First-principles data

crystal, system, theory, remark, result
pristine CoSi2(111) terminated by a complete Si–Co–Si triple layer, "N atom (bonded to 2 C and Hf) of intact adsorbed Hf(NEtMe)4, surface coverage 0.91 nm⁻²", r2SCAN+rVV10, -, shortest bond length N-C 1.45 Å; longest bond length N-C 1.46 Å; bond length N-Hf 2.09 Å; height above the adsorbate-free surface's top heavy atom 3.9 Å
OH-terminated α-cristobalite SiO2(101) bearing 4.9 single Si–OH groups per square nanometer, "N atom (in C6H18N3Sn; bonded to 2 C and Sn; accepting an H bond from O; one of 2 alike) of the adsorbed product of the step O-H* + Sn(NMe2)4 → O-Sn(NMe2)3* + HNMe2, surface coverage 0.61 nm⁻²", r2SCAN+rVV10, the product may have lower forms, shortest bond length N-C 1.46 Å; longest bond length N-C 1.47 Å; bond length N-Sn 2.05 Å; hydrogen-bond length from H to its acceptor (accepted from O) 1.65 Å; height above the adsorbate-free surface's top heavy atom 1.9 Å